* HfIn2, thin (001)-oriented layer, roughly 13 Å in thickness, outermost In sites occupied by Al: DFT (r2SCAN) vacuum work function 4.02 eV
* Sb3Te2S (P-3m1, #164), neutral Te vacancy (site 1 of 2), pure-element reservoirs, 48-atom supercell: rVV10 (remark: doubtful) energy of formation 1.52 eV
* Y2AgAl8 (Cmmm, #65): DFT (PBEsol) density of states N(E) averaged over approximately E_F ± 0.4 eV 0.354 states/eV per atom
* Pd2In3 (P-3m1, #164), Sn atom occupying a Pd lattice site, with 8.33% tin: DFT (PBEsol) density of states N(E) averaged over approximately E_F ± 0.4 eV 0.261 states/eV per atom
* TaSn2S4Se2 (C2/m, #12), neutral Se interstitial, supercell size: 27 atoms: HISS density of states N(E) averaged over approximately E_F ± 0.4 eV 0.163 states/eV per atom
* Pt3Cu2Al2 (R3m, #160): r²SCAN+SOC (remark: doubtful: it includes the strain energy of another functional's geometry) E_form -0.34 eV atom⁻¹
* CsLiCdTe2 (I-4m2, #119): MS2 electron effective mass 0.21 m0
* TiNbGe2Si2 (C2), (100) surface, 6.4 Å film: DFT (PBEsol) density of states N(E) averaged over approximately E_F ± 0.2 eV 0.568 states/eV per atom
* CsLiTlBi (R3m, #160), neutral Tl vacancy, supercell size: 32 atoms: DFT (PBEsol) calculated widest DOS gap near the Fermi level E_F 0.424 eV, calculated highest occupied to lowest unoccupied eigenvalue gap 0.000 eV
* TiMnPtAl (F-43m, #216), Ta atom occupying a Ti lattice site, site fraction 1/8: DFT (PBEsol) calculated widest DOS gap near the Fermi level E_F 0.220 eV, calculated highest occupied to lowest unoccupied eigenvalue gap 0.000 eV
* LiSnBr3 (Cmc21, #36), 2D sheet, thickness 1 layer: vdW-DF2 electron affinity 4.42 eV
* Mg4Au2Zn (R-3m, #166), neutral Au vacancy, pure-element reservoirs, 28-atom supercell: SevenNet-l3i5 (machine-learned potential) energy of formation 1.92 eV
* Sc2Pt2Ga3Al (Cm, #8), neutral antisite Sc on the Pt sublattice (next to 1 Al, 5 Ga and 3 Sc), pure-element reservoirs, 32-atom supercell: optB88-vdW (remark: doubtful: it includes the strain energy of another functional's geometry) energy of formation 3.40 eV
* aluminium carbide (C2/m, #12): LAK median optical transition energy 6.712 eV
* Pt2NiCu5 (Pbam), neutral Cu-on-Ni antisite, 32-atom cell, from the pure elements: PET-OMat-S (machine-learned potential) energy of formation -0.26 eV
* LaTiGe (P4/nmm), (100) surface, 4.1 Å film: DFT (PBEsol) surface formation energy 1.33 J/m^2
* Sb2AsS2 (C2/m, #12), 2D sheet, thickness 1 layer: HISS+SOC (remark: doubtful: this k-mesh is coarse for a metal) electron affinity 3.26 eV
* Cd8S7Se (R3m, #160): HSE12 calculated widest DOS gap near the Fermi level E_F 1.982 eV, calculated highest occupied to lowest unoccupied eigenvalue gap 1.982 eV
* Nb3MoS7Se (R3m, #160), neutral S vacancy (site 7 of 7), pure-element reservoirs, 36-atom supercell: MACE-MPA-0 (machine-learned potential) (remark: doubtful: it includes the strain energy of another functional's geometry) energy of formation 2.33 eV
* AuGaSe2(101) (P42/m, #84), 8.8 Å slab: DFT (PBEsol) surface formation energy 0.27 J/m^2
* chalcopyrite-type CuPN2, Fe atom occupying a Cu lattice site, site fraction 1/8: DFT (r2SCAN) calculated widest DOS gap near the Fermi level E_F 0.964 eV, calculated highest occupied to lowest unoccupied eigenvalue gap 0.626 eV
* L12 Fe3Ge: DFT (r2SCAN) (remark: doubtful) near-E_F spin polarization 2.63 %
* rubidium difluoroiodate (Pca21, #29): hybrid DFT (HSE06) calculated energy band gap 5.99 eV
* Zr4PtCu (P4/mmm, #123): SG4 density of states N(E) averaged over approximately E_F ± 0.4 eV 0.718 states/eV per atom